First-principles data

Task: estimate the PBEsol ΔSCF on r²SCAN+rVV10 geometries result for a surface O atom (bonded to Si, and to Hf of the adsorbate; 0.3 Å below the adsorbate-free surface's top heavy atom) beside the adsorbed product of the step O-HfCl3* + glycol → O-HfCl2(OCH2CH2OH)* + HCl (earlier: HfCl4 binds at O-H and loses Cl as HCl) on α-cristobalite SiO2(101) with 4.9 single silanols per nm² (coverage 0.61 per nm²) (remark: its lab check passed, but had no case like this; the product may have lower forms).
Answer: oxygen 1s ionisation energy referred to the adsorbate-free surface's vacuum level after calibration against a single measured line 537.07 eV and O 1s BE shift from the substrate signal -0.87 eV